First-principles data

a-InZnO (In:Zn = 2:1), In atom (bonded to 5 O and 1 H; to 5 O without the defect; 2.06 Å from the defect) at interstitial H (charge -1; as H on metal; nearest metals In at 2.0 Å, In at 2.1 Å, In at 2.8 Å, In at 3.0 Å and Zn at 3.0 Å) | r²SCAN (remark: such values missed their lab check, which had only other elements; a learned potential made the glass; usually not the lowest form at this charge; includes a lasting rearrangement of the glass) | C_Q (e²qQ/h) of ¹¹⁵In 146 MHz | EFG asymmetry parameter η 0.74
the gas-phase dissociation SiCpMe3 → SiCpMe2 + CH3 | CCSD(T)//ωB97X-D3(BJ) (remark: not checked against measurements) | bond cleavage energy at 0 K 3.92 eV
O-containing (011) twin boundary of NiSi (structure type MnP, O in interstitial positions), 1.51 at/nm² of solute | r²SCAN | Bader charge on the oxygen solute -1.77 e | change in grain boundary normal expansion with respect to the clean boundary 0.11 angstrom
a free-standing (10-10) film of 6 cation layers cut from wurtzite (P63mc) AlN, 3×2 cell, bare, doped with 1 Sc for Al per 92 Å² cell, dopants in the middle layers | LDA on r2SCAN+rVV10 geometries (remark: not checked against measurements) | solution energy (taking up rock-salt ScN and giving off wurtzite AlN) 1.251 eV per Sc | magnitude of the doping-induced change in the vacuum-level step 0.03 eV
reaction SiH2I2* → SiH2I* + I* on Ni-terminated δ-Ni2Si(100) (axes b < a < c) precovered with 5.7 I per nm², surface cell area 1.05 nm² | harmonic transition-state theory on RPBE//rev-vdW-DF2 (remark: a lower path, on which other bonds change too, may exist) | log10 γ (reaction probability per gas-phase collision with the surface, no blocking by the layer, 300 °C) -22.0
Mo3Si (Pm-3n), Mn migration by the vacancy mechanism, on Mo's site, paired with a vacancy of Mo | RPBE on r2SCAN geometries (remark: not checked against measurements) | binding energy of the solute–vacancy pair (positive values mean binding) 0.00 eV
H_i near the Al₂O₃/4H-SiC(0001) interface, d = 5.1 Å into 4H-SiC, interface 2, 4H-SiC (0001̄) (C face)/Al₂O₃, q = +1: bonded to 1 C + 1 Si, q = -1: bonded to 3 Si | HSE06 (remark: one site in one model; this method missed its lab check) | isotropic hyperfine coupling constant A_iso of the 29Si nucleus with the most spin density, charge state 0 -167.3 MHz
a-InGaZnO (In:Ga:Zn = 1:3:2), O atom (bonded to 1 In and 2 Zn; 3.27 Å from the defect) at an O vacancy (charge +2; the missing O was bonded to 2 In, 1 Ga and 1 Zn; nearest metals Zn at 2.2 Å, In at 2.3 Å, In at 2.3 Å, Ga at 2.9 Å and Ga at 3.2 Å) | r²SCAN (remark: not checked against measurements; a learned potential made the glass; without the cell's charged background, about 0.2 eV higher per unit of positive charge; with the core hole its sign may differ) | initial-state O 1s core-level binding energy shift relative to the O average in the defect-free film -0.55 eV | initial-state O 1s core-level binding energy shift relative to the same atom in the defect-free structure 0.44 eV